Computed values

According to r2SCAN, F at the symmetric tilt GB in hcp Ru with boundary plane (11-21) and tilt axis [1-100] (taking the place of ruthenium atoms, 4.77 solute atoms per square nanometre) (remark: the solute changed the boundary's structure) has a min. F-Ru interatomic distance, d_min of 2.19 Å, a net Bader charge of the F solute atom of -0.71 e and an additional expansion perpendicular to the boundary plane vs. the clean boundary of -0.09 Å.

According to ωB97M-V/SMD//B3LYP-D4 with 12 explicit outer waters plus a DLPNO-CCSD(T) correction found without them, the reaction of [Ti(OH)4(H2O)2] with C6H6O in water to give [Ti(C6H5O)(OH)3(H2O)] and 2 H2O (ligand, in any protonation state: phenolate) (remark: not checked against measurements, and ωB97M-V/SMD's mean absolute error on binding constants is 1.8 log units) has a logarithmic equilibrium constant log K at 25 °C of 4.4.

At the PBEsol level, Pb-doped polar orthorhombic Hf0.5Zr0.5O2 (Pca2₁) with Pb on 9.38% of cation sites and charge-compensating vacancies on 4.69% of O sites (fully relaxed, one Zr15Hf14Pb3O61 SQS, uniform shift-across (SA) switching path through Pbcm, O passing through the cation planes) (remark: the same calculation in r2SCAN+rVV10 missed its lab check; real films switch at far lower fields) shows an E_c (intrinsic, max. path slope, forward) of 14.4 MV/cm and an intrinsic coercive field from max. dE/dP along the path, backward switching of 15.1 MV/cm.

According to r²SCAN+rVV10, a slab model of the orthorhombic Pca21 ZrO2 (111) surface (free-standing, 2 cation layers) (polar c axis, F⁻ adsorption on the positive face and F-for-O substitution on the negative face, 1 of each per 46 Å² surface cell) (remark: not checked against measurements) has an interlayer spacing between cation layers 1 and 2 (numbered from the positively polarized surface) of 2.961 Å.

At the PBE0-D3(BJ)//ωB97X-D3(BJ) level, the gas-phase ion-pair formation e⁻ + HfCl2(NEtMe) → HfCl(NEtMe)⁺ (rearranged) + Cl⁻ + e⁻ (remark: not checked against measurements) shows a thermochemical threshold at 0 K of 7.77 eV.

At the transition-state theory on rev-vdW-DF2//r²SCAN+rVV10 level, the reaction O-H* + MoCl5 → O-MoCl4* + HCl at a full inhibitor layer of ethanethiol (bound by EtSH + OH* → C2H5S* + H2O; 4.5 per nm²) on amorphous Al2O3 with 7.2 OH/nm² (surface cell area 1.11 nm², p = 10 Pa) (remark: not checked against measurements; an unconfirmed saddle; one patch of a glass that a learned potential made; the slab has a lower form; with estimated vibrations) shows a log10 k_fwd (k_fwd in s⁻¹, adsorbed reactant) at 400 °C of -2.8.

According to r²SCAN with semicore states, an In atom (bonded to 6 O at 2.10 to 2.26 Å) in melt-quenched amorphous InGaZnO4 (quench rate 3 K/ps) (non-defective cell, melt-quench realization 1) (remark: such values missed their lab check, which had only other elements; a learned potential made the glass) has a ¹¹⁵In NQCC (C_Q) of -81 MHz.

At the RPBE//rev-vdW-DF2 level, the reaction Rh(C2H4)2(Cp)* → Rh(C2H4)(Cp)* + C2H4* on Si-terminated MnP-type RhSi(011) (axes b < a < c) shows a TS energy vs. gas-phase reactant of 0.91 eV.

At the ωB97X-D3(BJ) level, the entrance-channel complex of the gas-phase WCl5 + HOSiH2OSiH2OH → W(OSiH2OSiH2OH)Cl4 + HCl reaction (doublet; path: proton relay through the neighboring OH; second reactant: a molecular model of a pair of neighbouring silanols; surface modeled: silica) shows a S − ΣS(free reactants) at 298 K, 1 bar of -182.2 J/(mol K), a Hirshfeld charge of the first reactant fragment of -0.22 e and a summed atomic spin populations Σρ_spin of the reactant 1 fragment of 0.98.

According to ωB97M-V/SMD//B3LYP-D4 with 12 explicit outer waters, aqueous [La(NH3)(OH)(H2O)7]²⁺ (tricapped trigonal prismatic, singlet) has a total IAO charge on the outer water molecules of 0.30 e.

At the HSE06 on r²SCAN geometries level, an O atom (neighbours Ga at 1.91 Å (which has 5 O), Zn at 1.92 Å (4 O), In at 2.06 Å (5 O); 2.33 Å from the defect) at interstitial H (charge 0; as H on metal; nearest metals Zn at 1.7 Å, Zn at 1.8 Å, In at 2.9 Å, In at 3.3 Å and In at 3.5 Å) in amorphous multicomponent oxide with In, Ga and Zn cations in a mole ratio of 2:1:2 (remark: a learned potential made the glass; the structure isn't a minimum in HSE06; this form is never the stable one in HSE06) shows a s-orbital spin population in the atom's PAW sphere of 0.007 electrons and a p-orbital spin population in the atom's PAW sphere of 0.119 electrons.

At the r2SCAN level, an O atom (bonded to 3 Ga; 3.58 Å from the defect) at interstitial H (charge -1; as a hydroxyl; nearest metals In at 2.7 Å, In at 2.7 Å, In at 2.7 Å, Ga at 2.8 Å and In at 3.2 Å) in a-InGaO (In:Ga = 3:1) (remark: not checked against measurements; a learned potential made the glass; metals trap two of the electrons, and in HSE06 such forms are almost never as stable as charge +1; includes a lasting rearrangement of the glass; without the cell's charged background, about 0.2 eV higher per unit of positive charge; with the core hole its sign may differ) shows an initial-state O 1s core-level binding energy shift relative to the O average in the defect-free film of 0.50 eV and an O 1s binding energy shift in the initial-state approximation, relative to the same atom without the defect of 0.19 eV.